Within r2SCAN+rVV10, Sr11P10 (strontium phosphide) [I4/mmm] is found to have a magnetisation of 0.005 T and a spin polarisation at Fermi level of 73 %. Within r2SCAN, Eu3CaN2H2 [Cm] is found to have a magnetisation of 1.80 T and a spin polarisation at Fermi level of 100 %. Sc2VCo5B2 (scandium vanadium cobalt boride) [P4/mbm] was studied in r2SCAN, where its magnetisation equals 0.18 T and its spin polarisation at Fermi level equals 62 %. the V-Co-Pt compound V3Co3Pt2 [Pmmm] was studied in r2SCAN, where its magnetisation equals 0.26 T and its spin polarisation at Fermi level equals -34 %. EuPb4Sb3O13 [Cm] was studied in r2SCAN, where its magnetisation equals 0.22 T. Within r2SCAN, the Ni-Pd-Pt compound NiPd2Pt [P4/mmm] is found to have a magnetisation of 0.39 T and a spin polarisation at Fermi level of -58 %. Within r2SCAN, MnSi3P3 [P2_1] is found to have a magnetisation of 0.20 T and a spin polarisation at Fermi level of -100 %. MnFe6Si [Cmmm] was studied in r2SCAN, where its magnetisation equals 1.24 T and its spin polarisation at Fermi level equals -40 %. TlCe2Se6 (thallium cerium selenide) [Immm] was studied in r2SCAN+rVV10, where its magnetisation equals 0.046 T and its spin polarisation at Fermi level equals 100 %. the La-Mg-In compound La2MgIn2 [P4/mbm] was studied in r2SCAN, where its magnetisation equals 0.043 T and its spin polarisation at Fermi level equals 4 %. Ca8InN4 (calcium indium nitride) [I4/m] was studied in r2SCAN, where its magnetisation equals 0.040 T and its spin polarisation at Fermi level equals -28 %. Fe3CoAs8 (iron cobalt arsenide) [P2/m] was studied in r2SCAN, where its magnetisation equals 0.035 T and its spin polarisation at Fermi level equals 7 %.